First-principles data

[r2SCAN with semicore states] amorphous multicomponent oxide with In, Ga and Zn cations in a mole ratio of 1:2:1, In atom (bonded to 6 O at 2.10 to 2.29 Å), defect-free, quenched sample 3 (remark: such values missed their lab check, which had only other elements; a learned potential made the glass): nuclear quadrupole interaction constant C_Q(¹¹⁵In) = 102 MHz
[rev-vdW-DF2] Ru in place of one Nb atom 1.2 Å below the Si-terminated NbSi2(10-12) surface (remark: this method missed its lab check on pure metals): Ru_Nb defect formation energy with chemical potentials from solid Ru and solid Nb = 0.14 eV, segregation energy relative to the equivalent site 4.1 Å below the surface (negative if this site is favored) = -0.62 eV